Computed values

Crystal & Symmetry & Case & Functional & Shear modulus [GPa] & Young's modulus [GPa] \\
\hline
Ta2Si & I4/mcm, #140 & ISPIN = 1 & DFT-r2SCAN & 123 & 314 \\
FeTi4Sb2 & I4/mcm, #140 & - & DFT-r2SCAN & 63 & 155 \\
Ti3Nb2Ge3 & P63/mcm & - & DFT-r2SCAN & 67 & 175 \\
ULaN2 & R-3m, #166 & - & DFT-r2SCAN & 80 & 205 \\
BiMn2O6As & Pnma, #62 & - & r2SCAN+U & 34 & 90 \\
CdAsP & Pna21, #33 & - & r2SCAN+rVV10 & 26 & 67 \\
V2SrO5 & Pmmn, #59 & - & r2SCAN+U+rVV10 & 46 & 113 \\
Li3FeSi2O7 & P21 & - & DFT-r2SCAN & 39 & 95 \\